First-principles data

Compound	Symmetry	Case	Functional	Remark	Formation energy from the elements [eV/atom]
HfTiVSe6 (hafnium titanium vanadium selenide)	Cm	two-dimensional crystal, 1-layer	HSE06+D3(BJ)	doubtful: it includes the strain energy of another functional's geometry	-1.03